## Y in place of Zr paired with a vacancy of O at the 180° domain wall on (010) in polar orthorhombic (Pca21) ZrO2, with the tetragonal pattern kept and the polar layers in register, charge +1, defect at (0, 0, 0) and (-0.25, -0.25, -0.25) of the non-polar parent's cell, 3-fold O site, one defect per 54 Å² of wall, wall moving with oxygen staying in its cation tetrahedron
r2SCAN on r2SCAN+rVV10 geometries results
remark: not checked against measurements
domain-wall propagation barrier in the absence of the defect, at equal wall area: 0.056 eV

## Y_Hf–V_O pair at the 180° (010) DW in polar o-phase HfO₂ (Pca2_1), with the tetragonal pattern reversed and the polar layers in register, which is locally Pbca, charge +1, defect at (0, 0, 0) and (0.25, -0.25, 0.25) of the non-polar parent's cell, 3-fold O site, one defect per 53 Å² of wall, wall moving with oxygen staying in its cation tetrahedron
r2SCAN+rVV10 results
remark: not checked against measurements
domain-wall propagation barrier in the absence of the defect, at equal wall area: 2.124 eV

## Al_Zr–V_O pair at the 180° (010) DW in polar o-phase ZrO₂ (Pca2_1), tetragonal distortion in antiphase across a Pbca-like boundary, polar layers not offset, net charge +1, pair at nonpolar parent coordinates (0, 0, 0) and (0.25, -0.25, -0.25), O site of coordination number 3, 54 Å² of boundary per pair, boundary motion with O traversing the cation plane
PBEsol on r2SCAN+rVV10 geometries results
remark: not checked against measurements
domain-wall propagation barrier in the absence of the defect, at equal wall area: 0.650 eV

## interstitial O at the 180° domain wall on (010) in polar orthorhombic (Pca21) Hf0.5Zr0.5O2, wall preserving the tetragonal pattern and polar-layer registry, alternating cation layers stacked along c, defect of charge -2 at (0, 0, 0.5) in the nonpolar parent cell, one per 53 Å² of wall, oxygen shifting only within its metal tetrahedron as the wall advances
PBEsol on r2SCAN+rVV10 geometries results
remark: not checked against measurements
domain-wall propagation barrier in the absence of the defect, at equal wall area: 0.127 eV

## N substituting for O at the 180° domain wall on (010) in ferroelectric orthorhombic (Pca2_1) Hf₀.₅Zr₀.₅O₂, with the tetragonal pattern kept and the polar layers in register, cations ordered in planes that alternate along c, at -2% biaxial strain across the polar axis, charge -1, defect at (0.25, 0.75, 0.25) of the non-polar parent's cell, 3-fold O site, one defect per 53 Å² of wall, wall moving with oxygen staying in its cation tetrahedron
LDA on r2SCAN+rVV10 geometries results
remark: not checked against measurements
domain-wall propagation barrier in the absence of the defect, at equal wall area: 0.204 eV

## O substituting for N at the 180° domain wall on (101̄0) in wurtzite AlN, zigzag IDB*, defect charge +1 e, 1 defect/185 Å² of domain wall, wall constrained to stay flat while moving
HSE06 on r2SCAN+rVV10 geometries results
remark: not checked against measurements
domain-wall propagation barrier in the absence of the defect, at equal wall area: 5.947 eV

## Gd substituting for Hf at the 180° domain wall on (010) in ferroelectric orthorhombic (Pca2_1) HfO₂, Pbca-like wall, tetragonal mode reversed, polar layers in registry, charge state -1, defect at (0, 0, 0) in the nonpolar parent cell, one defect per 53 Å² of wall, wall motion with O passing through the cation plane
r2SCAN on r2SCAN+rVV10 geometries results
remark: not checked against measurements
domain-wall propagation barrier in the absence of the defect, at equal wall area: 0.856 eV

## Li-site Ta at the (112̄0) 180° domain boundary in R3c LiNbO₃, Y domain wall, defect in charge state +4 at fractional (0.25, 0.25, 0.25) of the non-polar rhombohedral parent cell, 82 Å² of wall area per defect
LDA on r2SCAN+rVV10 geometries results
remark: not checked against measurements
domain-wall propagation barrier in the absence of the defect, at equal wall area: 0.141 eV

## La_Hf–V_O pair at the 180° (010) DW in polar o-phase HfO₂ (Pca2_1), same tetragonal distortion in both domains, no polar-layer offset, q = +1, complex at nonpolar parent coordinates (0, 0, 0) and (0.25, -0.25, -0.25), 3-coordinate O site, 53 Å² of DW per complex, DW motion without O leaving its cation tetrahedron
PBEsol on r2SCAN+rVV10 geometries results
remark: not checked against measurements
domain-wall propagation barrier in the absence of the defect, at equal wall area: 0.234 eV

## Sn in place of Ti at the 180° domain wall on (100) in tetragonal BaTiO3, with a and b clamped to SrTiO3, charge 0, defect at (0.5, 0.5, 0.5) of the non-polar parent's cell, one defect per 65 Å² of wall, wall moving held flat
r2SCAN on r2SCAN+rVV10 geometries results
remark: not checked against measurements
domain-wall propagation barrier in the absence of the defect, at equal wall area: 0.312 eV

## Si substituting for Hf at the 180° domain wall on (010) in ferroelectric orthorhombic (Pca2_1) Hf₀.₅Zr₀.₅O₂, with the tetragonal pattern kept and the polar layers in register, cations ordered in planes that alternate along c, at -2% biaxial strain across the polar axis, charge 0, defect at (0, 0, 0) of the non-polar parent's cell, one defect per 53 Å² of wall, wall moving with oxygen staying in its cation tetrahedron
LDA on r2SCAN+rVV10 geometries results
remark: not checked against measurements
domain-wall propagation barrier in the absence of the defect, at equal wall area: 0.204 eV

## Y_Hf–V_O pair at the 180° (100) DW in polar o-phase Hf₀.₅Zr₀.₅O₂ (Pca2_1), tetragonal distortion pattern retained, polar layers in registry, alternating cation planes along [001], q = +1, defect pair at fractional coordinates (0, 0, 0) and (0.25, -0.25, -0.25) of the nonpolar parent, 3-coordinate O site, 51 Å² of wall per pair, wall migration without oxygen leaving its cation tetrahedron
HSE06 on r2SCAN+rVV10 geometries results
remark: not checked against measurements; depends on the cell's width
domain-wall propagation barrier in the absence of the defect, at equal wall area: 0.297 eV

## La in place of Hf paired with a vacancy of O at the 180° domain wall on (010) in polar orthorhombic (Pca21) Hf0.5Zr0.5O2, with the tetragonal pattern kept and the polar layers in register, cations ordered in planes that alternate along c, charge +1, defect at (0, 0, 0) and (-0.25, -0.25, -0.25) of the non-polar parent's cell, 3-fold O site, one defect per 53 Å² of wall, wall moving with oxygen staying in its cation tetrahedron
r2SCAN+rVV10 results
remark: not checked against measurements
domain-wall propagation barrier in the absence of the defect, at equal wall area: 0.141 eV

## a vacancy of O at the 180° domain wall on (010) in polar orthorhombic (Pca21) ZrO2, with the tetragonal pattern reversed and the polar layers in register, which is locally Pbca, charge +2, defect at (0.25, 0.75, 0.25) of the non-polar parent's cell, 3-fold O site, one defect per 54 Å² of wall, wall moving with oxygen crossing the cation plane
LDA on r2SCAN+rVV10 geometries results
remark: not checked against measurements
domain-wall propagation barrier in the absence of the defect, at equal wall area: 0.690 eV

## a vacancy of N at the 180° domain wall on (10-10) in wurtzite AlN, the zigzag inversion boundary IDB*, at +4% biaxial strain across the polar axis, charge +1, one defect per 94 Å² of wall, wall moving held flat
r2SCAN on r2SCAN+rVV10 geometries results
remark: not checked against measurements
domain-wall propagation barrier in the absence of the defect, at equal wall area: 2.039 eV

## C in place of N at the 180° domain wall on (21-30) in wurtzite AlN, an IDB* with a kink every 2½ cells, whose step moves those kinks, at -2% biaxial strain across the polar axis, charge -1, one defect per 81 Å² of wall
r2SCAN on r2SCAN+rVV10 geometries results
remark: not checked against measurements
domain-wall propagation barrier in the absence of the defect, at equal wall area: 1.248 eV

## a proton bound to O at the 180° domain wall on (21-30) in wurtzite ZnO, an IDB* with a kink every 2½ cells, whose step moves those kinks, charge +1, one defect per 89 Å² of wall
r2SCAN on r2SCAN+rVV10 geometries results
remark: not checked against measurements
domain-wall propagation barrier in the absence of the defect, at equal wall area: 0.486 eV

## Ce in place of Hf at the head-to-tail 90° domain wall on (011) in polar orthorhombic (Pca21) HfO2, a twin that exchanges b and c, by the operation (a,c,b), charge 0, defect at (0, 0, 0) of the non-polar parent's cell, one defect per 74 Å² of wall, wall moving with oxygen staying in its cation tetrahedron
HSE06 on r2SCAN+rVV10 geometries results
remark: not checked against measurements
domain-wall propagation barrier in the absence of the defect, at equal wall area: 0.060 eV

## interstitial O at the 180° domain wall on (010) in polar orthorhombic (Pca21) HfO2, tetragonal mode preserved across the wall, polar layers in registry, charge state -2, defect at (0, 0, 0.5) in the nonpolar parent cell, one defect per 53 Å² of wall, wall motion with O remaining inside its cation tetrahedron
LDA on r2SCAN+rVV10 geometries results
remark: not checked against measurements
domain-wall propagation barrier in the absence of the defect, at equal wall area: 0.191 eV

## Na in place of Pb at the head-to-tail 90° domain wall on (101) in tetragonal PbTiO3, charge -1, defect at (0, 0, 0) of the non-polar parent's cell, one defect per 89 Å² of wall
r2SCAN+rVV10 results
remark: not checked against measurements; a lower bound
domain-wall propagation barrier in the absence of the defect, at equal wall area: 0.043 eV

## Al_Hf–V_O pair at the 180° (010) DW in polar o-phase HfO₂ (Pca2_1), with the tetragonal pattern reversed and the polar layers in register, which is locally Pbca, charge +1, defect at (0, 0, 0) and (0.25, -0.25, 0.25) of the non-polar parent's cell, 3-fold O site, one defect per 53 Å² of wall, wall moving with oxygen staying in its cation tetrahedron
LDA on r2SCAN+rVV10 geometries results
remark: not checked against measurements
domain-wall propagation barrier in the absence of the defect, at equal wall area: 1.975 eV

## O-bound H⁺ at the 180° DW on (010) in o-Hf₀.₅Zr₀.₅O₂ (Pca2_1), wall: tetragonal pattern retained and polar layers in register, cation order: alternating planes along c, charge: +1, defect position: (0.25, 0.75, 0.25) in nonpolar parent cell, site: O (CN 3), wall area per defect: 53 Å², wall motion: O stays in its cation tetrahedron
LDA on r2SCAN+rVV10 geometries results
remark: not checked against measurements
domain-wall propagation barrier in the absence of the defect, at equal wall area: 0.080 eV

## Si substituting for Al at the 180° domain wall on (101̄0) in wurtzite AlN, IDB* (zigzag), biaxial (0001) strain of +4%, defect charge state +1, areal density on the wall 1/(94 Å²), wall motion with no bowing or kinks allowed
r2SCAN on r2SCAN+rVV10 geometries results
remark: not checked against measurements
domain-wall propagation barrier in the absence of the defect, at equal wall area: 2.039 eV

## Gd substituting for Zr at the 180° domain wall on (100) in ferroelectric orthorhombic (Pca2_1) ZrO₂, with the tetragonal pattern reversed and the polar layers in register, charge -1, defect at (0, 0, 0) of the non-polar parent's cell, one defect per 51 Å² of wall, wall moving with oxygen crossing the cation plane
PBEsol on r2SCAN+rVV10 geometries results
remark: not checked against measurements
domain-wall propagation barrier in the absence of the defect, at equal wall area: 0.086 eV

## Li-site Yb at the (112̄0) 180° domain boundary in R3c LiNbO₃, Y domain wall, defect in charge state +2 at fractional (0.25, 0.25, 0.25) of the non-polar rhombohedral parent cell, 82 Å² of wall area per defect
PBEsol on r2SCAN+rVV10 geometries results
remark: not checked against measurements
domain-wall propagation barrier in the absence of the defect, at equal wall area: 0.172 eV

## Mg substituting for Al at the 180° domain wall on (112̄0) in wurtzite AlN, armchair inversion domain boundary, defect charge state -1, one defect per 107 Å² of wall area, wall kept planar as it moves
PBEsol on r2SCAN+rVV10 geometries results
remark: not checked against measurements
domain-wall propagation barrier in the absence of the defect, at equal wall area: 1.873 eV

## a vacancy of Pb at the 180° domain wall on (110) in tetragonal PbTiO3, with a and b clamped to SrTiO3, charge -2, defect at (0, 0, 0) of the non-polar parent's cell, one defect per 91 Å² of wall
PBEsol on r2SCAN+rVV10 geometries results
remark: not checked against measurements
domain-wall propagation barrier in the absence of the defect, at equal wall area: 0.330 eV

## Sc_Ga–V_N pair at the 180° domain wall lying in the (101̄0) plane of wurtzite GaN, inversion boundary IDB* with zigzag structure, defect charge state +1, located at (0.333, 0.667, 0) and (-0.333, 0.333, 0) of the paraelectric parent cell, periodic wall area 99 Å² per defect, wall moved without bending
LDA on r2SCAN+rVV10 geometries results
remark: not checked against measurements
domain-wall propagation barrier in the absence of the defect, at equal wall area: 3.459 eV

## Cd in place of Al at the 180° domain wall on (10-10) in wurtzite AlN, the zigzag inversion boundary IDB*, charge -1, one defect per 93 Å² of wall, wall moving held flat
r2SCAN on r2SCAN+rVV10 geometries results
remark: not checked against measurements
domain-wall propagation barrier in the absence of the defect, at equal wall area: 3.110 eV

## Ta substituting for Ga at the 180° domain wall on (213̄0) in wurtzite GaN, kinked IDB*, kink spacing 2½ cells, migrating by kink motion, charge state +2, one defect per 87 Å² of wall
r2SCAN on r2SCAN+rVV10 geometries results
remark: not checked against measurements
domain-wall propagation barrier in the absence of the defect, at equal wall area: 1.135 eV

## a proton bound to O at the 180° domain wall on (110) in polar orthorhombic (Pca21) HfO2, with the tetragonal pattern reversed and the polar layers in register, charge +1, defect at (0.25, 0.75, 0.25) of the non-polar parent's cell, 3-fold O site, one defect per 73 Å² of wall, wall moving with oxygen crossing the cation plane
PBEsol on r2SCAN+rVV10 geometries results
remark: not checked against measurements; depends on the cell's width
domain-wall propagation barrier in the absence of the defect, at equal wall area: 0.276 eV

## Nd substituting for Hf at the 180° domain wall on (010) in ferroelectric orthorhombic (Pca2_1) Hf₀.₅Zr₀.₅O₂, Pbca-type DW (tetragonal-mode reversal, no polar-layer shift), alternating (001) cation planes, charge state -1, defect site (0, 0, 0) of the nonpolar parent, 53 Å² of DW per defect, DW migration with O crossing the cation plane
LDA on r2SCAN+rVV10 geometries results
remark: not checked against measurements
domain-wall propagation barrier in the absence of the defect, at equal wall area: 0.766 eV